DFT results

According to r2SCAN+U, MnO<sub>6</sub>Sr<sub>2</sub>Ta (C2/m) (remark: has imaginary modes) has a minimum phonon frequency (negative if imaginary) of -55 cm-1 and a high-frequency edge of the phonon DOS of 837 cm-1.
According to r2SCAN, Se<sub>3</sub>UV (Pnma) has a first moment of the normalized phonon density of states of 141 cm-1, a Debye temperature from the first moment of the phonon density of states of 271 K, a width of the largest phonon bandgap of 12 cm-1, a zero-point vibrational energy (ZPVE) of 26.3 meV per atom and a c<sub>V</sub>(298 K) of 0.227 J g⁻¹ K⁻¹.
According to HSE06, KNdTe2 (R-3m) has a S<sub>a</sub> (undoped, 900 K) of -81 μV/K and an intrinsic Seebeck coefficient along the c axis at 900 K of -731 μV/K.
At the r2SCAN with spin–orbit coupling level, holes in SrMg2Ga2N4 (Cm) shows a thermopower at 900 K for a doping level of 1e+18 cm⁻³ of 859 μV/K, a thermopower at 900 K for a doping level of 1e+19 cm⁻³ of 661 μV/K, a thermopower at 900 K for a doping level of 1e+20 cm⁻³ of 463 μV/K and a thermopower at 900 K for a doping level of 1e+21 cm⁻³ of 267 μV/K.
At the r2SCAN+U level, Bi2FeInO6 (R3) (remark: without LO-TO splitting) shows a highest Γ-point phonon frequency of 636 cm-1.
According to r2SCAN+rVV10, AlBr<sub>6</sub>Ir (C2) (remark: without LO-TO splitting) has a highest Γ-point phonon frequency of 303 cm-1.
At the r2SCAN+rVV10 level, 2H-molybdenum(IV) selenide (at 600 K) shows a κ<sub>L</sub> along a of 24 W m⁻¹ K⁻¹, a κ<sub>lat</sub> (b axis) of 24 W m⁻¹ K⁻¹ and a lattice thermal conductivity along the c axis of 0.83 W m⁻¹ K⁻¹.
At the r2SCAN with spin–orbit coupling level, valence-band holes in beta-hafnium nitride iodide (remark: The undoped crystal's own electrons and holes change the coefficient by 10 μV/K or more up to 10¹⁸ per cm³ at 900 K, and the second set's often at heavier doping and lower temperature too. Those values hang on the gap, and on giving electrons and holes the same relaxation time. r2SCAN usually makes a gap too narrow. HSE06 gives these bands a gap of 1.32 eV) shows a thermopower at 900 K for a doping level of 1e+18 cm⁻³ of 330 μV/K, a thermopower at 900 K for a doping level of 1e+19 cm⁻³ of 389 μV/K, a thermopower at 900 K for a doping level of 1e+20 cm⁻³ of 208 μV/K and a thermopower at 900 K for a doping level of 1e+21 cm⁻³ of 66 μV/K.
According to HSE06 with spin–orbit coupling, SnSr<sub>2</sub> (Pnma) has a S<sub>a</sub> (undoped, 300 K) of 652 μV/K, a S<sub>a</sub> (undoped, 600 K) of 301 μV/K, a S<sub>a</sub> (undoped, 900 K) of 127 μV/K, an intrinsic b-axis thermopower at 300 K of -941 μV/K, an intrinsic b-axis thermopower at 600 K of -530 μV/K and an intrinsic b-axis thermopower at 900 K of -391 μV/K.
At the r2SCAN level, H<sub>4</sub>KLiN<sub>2</sub>O<sub>6</sub>S<sub>2</sub> (P2<sub>1</sub>) shows an elastic modulus c<sub>44</sub> of 15.8 GPa, an elastic modulus c<sub>55</sub> of 14.3 GPa, an elastic modulus c<sub>66</sub> of 14.7 GPa, an elastic modulus c<sub>15</sub> of 1.5 GPa, an elastic modulus c<sub>25</sub> of 1.0 GPa and an elastic modulus c<sub>35</sub> of 0.0 GPa.
At the r2SCAN level, K2ZnSi2O6 (C2221) (at 300 K) shows a median MFP of heat-carrying phonons of 4.5 nm, a median group velocity of heat-carrying phonons of 2.2 km s⁻¹ and a median relaxation time of heat-carrying phonons of 2.5 ps.
According to r2SCAN with spin–orbit coupling, valence-band holes in ZrS<sub>3</sub> (zirconium trisulphide) (Cmcm) (remark: The undoped crystal's own electrons and holes change the coefficient by 10 μV/K or more up to 10¹⁸ per cm³ at 900 K, and the second set's often at heavier doping and lower temperature too. Those values hang on the gap, and on giving electrons and holes the same relaxation time. r2SCAN usually makes a gap too narrow. HSE06 gives these bands a gap of 1.82 eV) has a thermopower at 300 K for a doping level of 1e+18 cm⁻³ of 616 μV/K, a thermopower at 300 K for a doping level of 1e+19 cm⁻³ of 418 μV/K, a thermopower at 300 K for a doping level of 1e+20 cm⁻³ of 226 μV/K and a thermopower at 300 K for a doping level of 1e+21 cm⁻³ of 81 μV/K.
At the r2SCAN level, hexagonal digallium trisulfide shows a 298 K rms displacement ⟨u_c²⟩^(1/2) of gallium atoms of 0.099 Å, a u<sub>rms</sub> of Ga perpendicular to c at 298 K of 0.102 Å, a 298 K rms displacement ⟨u_c²⟩^(1/2) of sulfur atoms of 0.106 Å and a u<sub>rms</sub> of S perpendicular to c at 298 K of 0.107 Å.
At the HSE06 with spin–orbit coupling level, n-type carriers in Ag<sub>2</sub>BaO<sub>4</sub> (I4<sub>1</sub>/a) (remark: The electrons are so heavy that they may hop rather than move in bands, which the calculation assumes) shows a thermopower at 300 K for a doping level of 1e+18 cm⁻³ of -750 μV/K, a thermopower at 300 K for a doping level of 1e+19 cm⁻³ of -552 μV/K, a thermopower at 300 K for a doping level of 1e+20 cm⁻³ of -354 μV/K and a thermopower at 300 K for a doping level of 1e+21 cm⁻³ of -161 μV/K.
At the r2SCAN level, CuS<sub>2</sub>Y (P2<sub>1</sub>2<sub>1</sub>2<sub>1</sub>) (at 300 K) shows a median MFP of heat-carrying phonons of 15 nm, a median group velocity of heat-carrying phonons of 2.5 km s⁻¹ and a median relaxation time of heat-carrying phonons of 5.3 ps.
At the r2SCAN+rVV10 level, Na<sub>2</sub>H<sub>2</sub>P<sub>2</sub>O<sub>6</sub>·6H<sub>2</sub>O (C2/c) shows a high-frequency edge of the phonon DOS of 3645 cm-1, a highest LO phonon frequency at Γ of 3645 cm-1, a first moment of the normalized phonon density of states of 1008 cm-1, a Debye temperature from the first moment of the phonon density of states of 1934 K, a width of the largest phonon bandgap of 932 cm-1 and a zero-point vibrational energy (ZPVE) of 187.5 meV per atom.
At the r2SCAN level, Mo<sub>3</sub>S<sub>4</sub> (R-3) shows a ħω_p of 1.7 eV, a Fermi velocity v<sub>F</sub> (rms) of 0.18 ×10⁶ m/s, a total density of states at E<sub>F</sub> (spin up + spin down) of 0.61 per eV per atom, a dimensionless electron–phonon coupling (EPC) strength λ of 1.32, an electron–phonon transport coupling constant λ<sub>tr</sub> of 1.35 and a phonon energy at 50% of the integrated transport EPC strength λ<sub>tr</sub> of 15 meV.
At the r2SCAN level, TiAs<sub>2</sub>O<sub>7</sub> (titanium pyroarsenate) (C2/c) (at 300 K) shows a κ<sub>L</sub> along a of 7.0 W m⁻¹ K⁻¹, a κ<sub>lat</sub> (b axis) of 5.6 W m⁻¹ K⁻¹ and a lattice thermal conductivity along the c axis of 7.8 W m⁻¹ K⁻¹.
According to r2SCAN+rVV10 and r2SCAN, Al<sub>2</sub>AsBi (I-42d) has a phonon frequency ω of the mode with the highest Raman intensity of 303 cm-1, a percentage of the total Raman spectral area in the strongest line of 42, a Raman efficiency dS/dΩ of the most intense line of 5500 ×10⁻⁹ per cm per sr, a total Raman scattering efficiency S of 13000 ×10⁻⁹ per cm per sr and an average electronic dielectric constant of 11.08.
At the r2SCAN+rVV10 level, cubic barium dichloride shows a formation enthalpy of -3.01 eV per atom. When BaCl2 (Pnma) is measured, the formation enthalpy is -855 kJ/mol (298 K).
At the r2SCAN level, Cu<sub>2</sub>La<sub>2</sub>O<sub>2</sub>STe (P4mm) shows a largest ω<sub>LO</sub> among the polar modes of 536 cm-1.
At the r2SCAN with spin–orbit coupling level, n-type carriers in rhombohedral germanium(II) telluride (remark: The undoped crystal's own electrons and holes change the coefficient by 10 μV/K or more up to 10¹⁸ per cm³ at 600 K and up to 10¹⁹ at 900 K, and the second set's often at heavier doping and lower temperature too. Those values hang on the gap, and on giving electrons and holes the same relaxation time. r2SCAN usually makes a gap too narrow. HSE06 gives these bands a gap of 0.61 eV) shows a maximum PF/τ at 300 K with a Seebeck coefficient of at least 100 μV/K in magnitude of 13 ×10¹⁰ W/(m K² s).
According to r2SCAN with spin–orbit coupling, valence-band holes in Cu<sub>2</sub>O (red copper oxide) (Imma) (remark: The undoped crystal's own electrons and holes change the coefficient by 10 μV/K or more up to 10²⁰ per cm³ at 300 K, up to 10²¹ at 600 K and up to 10²¹ at 900 K, and the second set's often at heavier doping and lower temperature too. Those values, of which some even have their sign reversed, hang on the overlap, and on giving electrons and holes the same relaxation time. r2SCAN can close a real gap. HSE06 gives these bands a gap of 0.80 eV) has a thermopower at 900 K for a doping level of 1e+18 cm⁻³ of -64 μV/K, a thermopower at 900 K for a doping level of 1e+19 cm⁻³ of -62 μV/K, a thermopower at 900 K for a doping level of 1e+20 cm⁻³ of -16 μV/K and a thermopower at 900 K for a doping level of 1e+21 cm⁻³ of 200 μV/K.
According to HSE06, electrons in Rb2KHoF6 (Fm-3m) has a thermopower at 900 K for a doping level of 1e+18 cm⁻³ of -554 μV/K, a thermopower at 900 K for a doping level of 1e+19 cm⁻³ of -357 μV/K and a thermopower at 900 K for a doping level of 1e+20 cm⁻³ of -172 μV/K.
According to r2SCAN+rVV10, AlInS<sub>3</sub> (Cmc2<sub>1</sub>) has a vibrational free energy at 50 K of 44 meV per atom, a vibrational free energy at 100 K of 41 meV per atom, a vibrational free energy at 200 K of 26 meV per atom, a vibrational free energy at 298 K of 2 meV per atom, a vibrational free energy at 600 K of -113 meV per atom and a vibrational free energy at 1000 K of -323 meV per atom.
At the r2SCAN level, N<sub>3</sub>SrW (P1) (remark: signs depend on the cell's orientation) shows an e<sub>31</sub> of 0.74 C/m², an e<sub>32</sub> of -0.12 C/m², an e<sub>33</sub> of 1.07 C/m², an e<sub>34</sub> of -0.44 C/m², an e<sub>35</sub> of -0.34 C/m² and an e<sub>36</sub> of 0.06 C/m².
According to r2SCAN with spin–orbit coupling, valence-band holes in Ge<sub>2</sub>O<sub>7</sub>SrZr (C2) has a peak relaxation-time-normalized power factor at 300 K of 10 ×10¹⁰ W/(m K² s), a peak relaxation-time-normalized power factor at 600 K of 16 ×10¹⁰ W/(m K² s) and a peak relaxation-time-normalized power factor at 900 K of 16 ×10¹⁰ W/(m K² s).
According to r2SCAN with spin–orbit coupling, valence-band holes in Ba<sub>3</sub>Bi<sub>2</sub>S<sub>4</sub>Te<sub>2</sub> (R-3m) (remark: The undoped crystal's own electrons and holes change the coefficient by 10 μV/K or more up to 10¹⁸ per cm³ at 300 K, up to 10¹⁹ at 600 K and up to 10²⁰ at 900 K, and the second set's often at heavier doping and lower temperature too. Those values, of which some even have their sign reversed, hang on the gap, and on giving electrons and holes the same relaxation time. r2SCAN usually makes a gap too narrow. HSE06 gives these bands a gap of 0.33 eV) has a thermopower at 600 K for a doping level of 1e+18 cm⁻³ of -88 μV/K, a thermopower at 600 K for a doping level of 1e+19 cm⁻³ of 182 μV/K, a thermopower at 600 K for a doping level of 1e+20 cm⁻³ of 89 μV/K and a thermopower at 600 K for a doping level of 1e+21 cm⁻³ of 19 μV/K.
At the HSE06 with spin–orbit coupling level, holes in CdSb2 (I4122) shows a thermopower at 300 K for a doping level of 1e+18 cm⁻³ of 402 μV/K, a thermopower at 300 K for a doping level of 1e+19 cm⁻³ of 254 μV/K, a thermopower at 300 K for a doping level of 1e+20 cm⁻³ of 172 μV/K and a thermopower at 300 K for a doping level of 1e+21 cm⁻³ of 66 μV/K.
According to r2SCAN, CdAs2O6 (P-31m) has a low-frequency dielectric constant of 10.5.
According to r2SCAN, C<sub>4</sub>N<sub>4</sub>PtTl<sub>2</sub> (P2<sub>1</sub>/c) has a high-frequency edge of the phonon DOS of 2210 cm-1, a first moment of the normalized phonon density of states of 467 cm-1, a Debye temperature from the first moment of the phonon density of states of 896 K, a width of the largest phonon bandgap of 1638 cm-1, a zero-point vibrational energy (ZPVE) of 86.9 meV per atom and a c<sub>V</sub>(298 K) of 0.294 J g⁻¹ K⁻¹.
At the r2SCAN+U level, CrMn<sub>3</sub>O<sub>6</sub> (R-3) (at 300 K) shows a median MFP of heat-carrying phonons of 73 nm, a median group velocity of heat-carrying phonons of 4.1 km s⁻¹ and a median relaxation time of heat-carrying phonons of 12 ps.